Calculated properties

r2SCAN gives diffusion of the interstitial F along the Σ5 (310)[001] symmetric tilt grain boundary in fluorite CoSi2 (remark: not checked against measurements; some host atoms leave their sites in the lowest form) a segregation energy relative to the same defect in bulk CoSi₂ (negative = favourable) of -1.48 eV.
r2SCAN predicts that niobium trialuminide in I4/mmm, tetragonal (D0₂₂, uniaxial tension along [001], other stresses relaxed) (remark: past the first instability in r2SCAN) has a [100] lateral strain at a longitudinal tensile strain of 17.5% of -1.2 %, a [100] lateral strain at a longitudinal tensile strain of 20% of -1.3 %, a [100] lateral strain at a longitudinal tensile strain of 22.5% of -1.5 %, a [100] lateral strain at a longitudinal tensile strain of 25% of -1.6 %, a [100] lateral strain at a longitudinal tensile strain of 27.5% of -1.7 % and a [100] lateral strain at a longitudinal tensile strain of 30% of -1.8 %.
HSE06 gives V_O near the a-HfO₂/a-Al₂O₃ interface (3-coordinated site (all Hf) in amorphous HfO₂, 5.5 Å away from interface 1) (remark: one site in one model; a metastable level; the glass itself may hold the carrier; not converged with the cell's size; a lower structure may be missing; this method missed its lab check; includes rebonding) a vertical defect level above the valence band edge of amorphous HfO₂, charge state +1 to +2 of 3.51 eV, an E_relax after vertical transition (+1 → +2) of 1.14 eV and a mass-weighted displacement ΔQ between charge states +2 and +1 of 5.4 amu^½ Å.
a collision-limit estimate on ωB97M-V//PBE0-D3(BJ) gives the gas-phase reaction Mo(CO)5(NMe3) → Mo(CO)4(NMe3) + CO (remark: not checked against measurements) an upper bound on log10(k∞/s⁻¹) at 200 °C of 2.8.